crystal  case  method  remark  result
a free-standing (011) film of 8 cation layers cut from polar orthorhombic (Pca21) HfO2  polar axis c, with 1 H2O taken up on each face and 1 × (H⁺ taken off on the positive face and H⁺ added on the negative face) per 37 Å² cell  r2SCAN+rVV10  not checked against measurements; sensitive to the arrangement of H; the k-mesh can miss a band edge  IE (positive polar face) 6.96 eV; ionisation potential at the negatively polarised face 6.61 eV; electron affinity of the positive polar surface 2.63 eV; electron affinity (EA) on the face with negative polarisation charge 2.28 eV; calculated bandgap (counting any surface states) 4.33 eV
unsupported (101) nanosheet comprising 5 cationic layers of t-Hf₀.₅Zr₀.₅O₂ (P42/nmc)  orientation given in the axes of a 3.6 × 3.6 × 5.2 Å cell, Hf planes alternating with Zr planes, 3 HCl per surface, in-plane cell area 45 Å²  r2SCAN+rVV10  not checked against measurements; it may have no barrier to the lower form; sensitive to the arrangement of H; only metastable; the k-mesh can miss a band edge  depth of the valence band maximum below the higher of the two surface vacuum levels 8.00 eV; ionization energy (IE) on the side with the lower vacuum energy 7.63 eV; electron affinity of the surface with the higher vacuum level 3.98 eV; electron affinity E_ea of the termination with the lower vacuum energy 3.61 eV; calculated bandgap (counting any surface states) 4.02 eV